AlAsBi₃Ga₃ [#25] / PBEsol (remark: metallic, and in good metals electrons carry most of the heat; the lattice part leaves out scattering by electrons, so may be too high) / lowest zone-center optical phonon frequency (negative if imaginary): 31.44 cm-1 / orientation-averaged phonon thermal conductivity at room temperature: 7.524 W m-1 K-1 / mean phonon thermal conductivity κ_ph at room temperature, excluding phonon-isotope scattering: 7.550 W m-1 K-1